Simulation summary

According to r2SCAN+rVV10, a gain peak (mostly the antisymmetric stretch of H bonded to two Si) in the infrared difference spectrum (after less before, reacting groups only, field normal to the surface, 20 cm-1 line width) of the step Si2H6(g) → Si2H5* + H* (at the two atoms of one dimer (bare Si and bare Si)) on clean Si0.75Ge0.25(001)-2×1 (cell area 2.4 nm²) (remark: the product may have lower forms) has a harmonic wavenumber of 1777 cm-1.
At the r2SCAN+rVV10 level, a loss peak (mostly the antisymmetric N-H stretch of weakly hydrogen-bonded NH2 bonded to Si; the higher in wavenumber of 2 such) in the infrared difference spectrum (after less before, reacting groups only, field normal to the surface, 20 cm-1 line width) of the step N-H* + HfCl4 → N-HfCl3* + HCl on α-cristobalite SiO2(101) with 4.9 NH2 per nm² (1.6 nm² cell) (remark: such values missed their lab check in r2SCAN+rVV10; one of several forms of this termination; the product may have lower forms) shows a harmonic wavenumber of 3610 cm-1.
At the r2SCAN+rVV10 level, a gain peak (mostly the Si-H stretch of SiH bonded to three Si) in the infrared difference spectrum (after less before, reacting groups only, field normal to the surface, 20 cm-1 line width) of the step SiH4(g) → SiH3* + H* (at two bonded surface atoms (bare Si and bare Si)) on Si(110) with adsorbed H covering the rest of the surface (cell area 1.3 nm²) (remark: the product may have lower forms) shows a harmonic wavenumber of 2140 cm-1.
At the rev-vdW-DF2 level, the band of the Mo-F stretch of F bonded to Mo (mixed with the bend of OH bonded to two Al; the lower in wavenumber of 2 such; one mode per cell) at the reacting site before the step O-H* + O-MoF5* → (O)2MoF4* + HF (earlier: MoF6 binds at O-H and loses F as HF) on hydroxylated α-Al2O3(0001) surface with 15.3 bridging OH groups per nm² (cell area 1.4 nm²) (remark: such values missed their lab check in r2SCAN+rVV10; less sure, as it couples to atoms that were held) shows a harmonic wavenumber of 557 cm-1.